First-principles data

## clean c-TaN(100), distorted, inhibitor layer of bis(dimethylamino)dimethylsilane (bound by SiMe2(NMe2)2 → SiC4H12N* + C2H6N*), lateral cell area: 1.54 nm²
RPBE//r2SCAN+rVV10 results
remark: r2SCAN+rVV10 missed its lab check on layers' densities and losses; its electronic state is in doubt
areal density at saturation (limit: no sites left, or further molecules bound more than 0.7 eV less strongly than the first): 0.6 molecules per nm²

## Mo(110) (clean surface), inhibitor layer of hexanethiol (bound by HexSH → C6H13S* + ½ H2), lateral cell area: 1.54 nm²
rev-vdW-DF2//r2SCAN+rVV10 results
remark: r2SCAN+rVV10 missed its lab check on layers' densities and losses
areal density at saturation (limit: no sites left, or further molecules bound more than 2.0 eV less strongly than the first): 5.9 molecules per nm²

## clean TiN(100), inhibitor layer of phenol (bound by phenol → C6H5O* + ½ H2), lateral cell area: 1.78 nm²
rev-vdW-DF2//r2SCAN+rVV10 results
remark: r2SCAN+rVV10 missed its lab check on layers' densities and losses; its electronic state is in doubt
areal density at saturation (limit: no sites left, or further molecules bound more than 1.3 eV less strongly than the first): 5.6 molecules per nm²

## a-HfO₂ with an OH site density of 6.7 sites/nm², inhibitor layer of 1-octanethiol (bound by OctSH + OH* → C8H17S* + H2O), lateral cell area: 1.19 nm²
HSE06-D3(BJ)//r2SCAN+rVV10 results
remark: r2SCAN+rVV10 missed its lab check on layers' densities and losses; one patch of a glass that a learned potential made; the full layer is unfavourable at 200 °C and 100 Pa
areal density at saturation (limit: no sites left, or further molecules bound more than 0.7 eV less strongly than the first): 2.5 molecules per nm²

## Ru(0001), with a quarter layer of O in hcp hollows (2×2), inhibitor layer of butanethiol (bound by BuSH → C4H9S* + ½ H2), 1.76 nm² cell
optB88-vdW//r2SCAN+rVV10 results
remark: r2SCAN+rVV10 missed its lab check on layers' densities and losses
areal density at saturation (limit: no sites left, or further molecules bound more than 1.6 eV less strongly than the first): 5.7 molecules per nm²